tetragonal bismuth oxyselenide(101) slab [#139], 3.7 Å thick layer by LDA -> γ_surf 0.53 J/m^2
chalcopyrite copper aluminium disulphide(110) slab, 5.7 Å thick layer by PBEsol (remark: doubtful: it includes the strain energy of another functional's geometry) -> γ_surf 0.65 J/m^2